Computed values

Calculations on Li₂TlAsSe₄ (I-42m) with r2SCAN meta-GGA yield a theoretical band gap of 1.09 eV.
Calculations on the TlInF₃(100) surface (I4/mmm) (6.5 Å film) with vdW-DF2 yield a theoretical band gap of 1.79 eV.
Calculations on the Pt₃Cu(110) surface (P4/mmm) (9.7 Å film) with HSE06 hybrid DFT yield a theoretical band gap of 0.00 eV.
With HSE06 hybrid DFT, we obtain for Cs₄IrS₂O₂ (P-1) (remark: doubtful) a theoretical band gap of 1.20 eV.
With r2SCAN meta-GGA, we obtain for the (101) surface of Hf2CN (I41/amd) (8.1 Å film) a theoretical band gap of 0.00 eV.
Calculations on Ba₂Sr₂HfSnS₈ (Pm) with GGA-PBEsol yield a theoretical band gap of 2.26 eV.
With r2SCAN meta-GGA, we obtain for a thin (010)-oriented layer of Nb₃Mo₂Ru (about 14 Å thick ({110} on the underlying cubic axes), with Pt for the outermost Ru) a theoretical band gap of 0.00 eV.
With vdW-DF2, we obtain for the Sc₄TiSb₅(001) surface (I4/mmm) (14.4 Å film) a theoretical band gap of 0.00 eV.